Within harmonic transition-state theory on RPBE//rev-vdW-DF2, SiF* → F* + Si* on Ru(0001) is found to have a 200 °C forward rate constant, log10(k/s⁻¹) of -6.7, a 300 °C forward rate constant, log10(k/s⁻¹) of -3.2, a 400 °C forward rate constant, log10(k/s⁻¹) of -0.8 and a log10(k_rev/s⁻¹) at 300 °C, per site at unit coverages of 9.4. Within harmonic transition-state theory on RPBE//rev-vdW-DF2, HCOOH* → CHOH* + O* on Cp-precovered Mo(110) (2.3 Cp/nm²) (lateral cell area: 1.75 nm²) (remark: the barrier may be too high, as the path starts above the reactants' lowest state) is found to have a 200 °C forward rate constant, log10(k/s⁻¹) of 9.1, a 300 °C forward rate constant, log10(k/s⁻¹) of 9.7, a 400 °C forward rate constant, log10(k/s⁻¹) of 10.2 and a log10(k_rev/s⁻¹) at 300 °C, per site at unit coverages of -0.5. Within harmonic transition-state theory on optB88-vdW//rev-vdW-DF2, the reaction Ir(MeCp)(chd)* → Ir(cyclo[CH2CHCHCHCHCH])(MeCp)* + H* on Ir(211) (chd: 1,3-cyclohexadiene) (remark: the same calculation in rev-vdW-DF2 missed its lab check on barriers; DFT didn't follow the whole path) is found to have a 200 °C forward rate constant, log10(k/s⁻¹) of 2.0, a 300 °C forward rate constant, log10(k/s⁻¹) of 3.8, a 400 °C forward rate constant, log10(k/s⁻¹) of 5.1 and a log10 of the reaction probability per incident gas molecule at 300 °C of 0.0. Within harmonic transition-state theory on RPBE//rev-vdW-DF2, the reaction CH3CH2CH3* → CH3CH2CH2* + H* on Rh(111) (remark: the reactant is unbound in this method, so this means little) is found to have a 200 °C forward rate constant, log10(k/s⁻¹) of 4.5, a 300 °C forward rate constant, log10(k/s⁻¹) of 5.9 and a 400 °C forward rate constant, log10(k/s⁻¹) of 6.9. Within harmonic transition-state theory on optB88-vdW//rev-vdW-DF2, the reaction AlH3(N(CH3)3)* → AlH2(N(CH3)3)* + H* on Al/Sc-terminated Al3Sc(111) precovered with 16.4 Al per nm² (lateral cell area: 1.16 nm²) (remark: the same calculation in rev-vdW-DF2 missed its lab check on clean surfaces' barriers; the surface itself rearranges; the barrier may be too high, as the path starts above the reactants' lowest state; may be too fast, as any rise to the separated fragments isn't counted) is found to have a 200 °C forward rate constant, log10(k/s⁻¹) of 7.1, a 300 °C forward rate constant, log10(k/s⁻¹) of 8.1 and a 400 °C forward rate constant, log10(k/s⁻¹) of 8.8. Within harmonic transition-state theory on rev-vdW-DF2, the Langmuir–Hinshelwood step Si3H8* + F* → SiH3SiH2SiH2* + HF* on the Si termination of RhSi(011) (structure type MnP, lattice constants b < a < c) (remark: this method missed its lab check on barriers; only an estimate, as no saddle converged) is found to have a log10 of the forward reaction rate per site in s⁻¹ at unit coverages and 200 °C of -1.3, a log10 of the forward reaction rate per site in s⁻¹ at unit coverages and 300 °C of 1.4, a log10 of the forward reaction rate per site in s⁻¹ at unit coverages and 400 °C of 3.2 and a log10(k_rev/s⁻¹) at 300 °C, per site at unit coverages of 4.1. Within harmonic transition-state theory on RPBE//rev-vdW-DF2, CHCHCCHCH* decomposition to CHCHCCHC* + H* on the Si termination of C49-TiSi2(021) in the a < c < b cell setting is found to have a 200 °C forward rate constant, log10(k/s⁻¹) of 6.0, a 300 °C forward rate constant, log10(k/s⁻¹) of 7.3, a 400 °C forward rate constant, log10(k/s⁻¹) of 8.2 and a log10(k_rev/s⁻¹) at 300 °C, per site at unit coverages of 9.4. Co(C2H5)Cl* + H* -> CoCl* + C2H6* on Al/Co-terminated CoAl (110) was studied in harmonic transition-state theory on rev-vdW-DF2 (remark: this method missed its lab check on barriers; the program warned about an electronic state; only an estimate, as no saddle converged), where its log10 of the forward reaction rate per site in s⁻¹ at unit coverages and 200 °C equals 7.1, its log10 of the forward reaction rate per site in s⁻¹ at unit coverages and 300 °C equals 8.2, its log10 of the forward reaction rate per site in s⁻¹ at unit coverages and 400 °C equals 9.0 and its log10(k_rev/s⁻¹) at 300 °C, per site at unit coverages equals 7.7. Within harmonic transition-state theory on RPBE//rev-vdW-DF2, the reaction Ta(CH3)2(NH2)Cl2* → Ta(CH3)2(NH)Cl2* + H* on N-terminated ε-TaN(10-11) (remark: a reactant or product has no intact minimum) is found to have a 200 °C forward rate constant, log10(k/s⁻¹) of 2.1, a 300 °C forward rate constant, log10(k/s⁻¹) of 4.2 and a 400 °C forward rate constant, log10(k/s⁻¹) of 5.7. the reaction Ta(Cp)* → Ta* + (Cp)* on Si-terminated TaSi2(10-12) was studied in harmonic transition-state theory on optB88-vdW//rev-vdW-DF2 (remark: the same calculation in rev-vdW-DF2 missed its lab check on barriers; the saddle has no imaginary mode on a rigid slab; DFT didn't follow the whole path), where its 200 °C forward rate constant, log10(k/s⁻¹) equals -13.4, its 300 °C forward rate constant, log10(k/s⁻¹) equals -8.7 and its 400 °C forward rate constant, log10(k/s⁻¹) equals -5.4. Within harmonic transition-state theory on RPBE//rev-vdW-DF2, the reaction Ti(NH3)F2* → Ti(NH3)F* + F* on N/Ti-terminated TiN(100) is found to have a 200 °C forward rate constant, log10(k/s⁻¹) of -0.6, a 300 °C forward rate constant, log10(k/s⁻¹) of 1.9, a 400 °C forward rate constant, log10(k/s⁻¹) of 3.6 and a log10(k_rev/s⁻¹) at 300 °C, per site at unit coverages of 13.1.